Calculated properties

- (111)-oriented polar orthorhombic Hf0.5Zr0.5O2 (space group Pca2_1) between short-circuited (0001)-oriented ruthenium electrodes, 6 cation planes thick, ordered alloy, hcp Ru strained to fit the film, abrupt single-domain model, polarization counted from cubic fluorite, with Sn in place of all the outermost cations at its top interface, polarized toward the top interface, planes counted from the interface that the polarization points away from: r2SCAN+rVV10 (remark: not checked against measurements) Bader charge averaged over the cations in cation plane 1 2.57 e, Bader charge averaged over the cations in cation plane 2 2.67 e, Bader charge averaged over the cations in cation plane 3 2.67 e, Bader charge averaged over the cations in cation plane 4 2.67 e, Bader charge averaged over the cations in cation plane 5 2.67 e, Bader charge averaged over the cations in cation plane 6 2.01 e
- (001)-oriented polar orthorhombic Hf0.5Zr0.5O2 (space group Pca2_1) between short-circuited (110)-oriented molybdenum electrodes, 8 cation planes thick, ordered alloy, bcc Mo strained to fit the film, abrupt single-domain model, polarization counted from cubic fluorite, with Mo in place of all the outermost cations and 1 O added for each outermost cation at its top interface, polarized toward the top interface, planes counted from the interface that the polarization points away from: r2SCAN+rVV10 (remark: not checked against measurements) Bader charge averaged over the cations in cation plane 1 2.46 e, Bader charge averaged over the cations in cation plane 2 2.67 e, Bader charge averaged over the cations in cation plane 3 2.67 e, Bader charge averaged over the cations in cation plane 4 2.67 e, Bader charge averaged over the cations in cation plane 5 2.67 e, Bader charge averaged over the cations in cation plane 6 2.67 e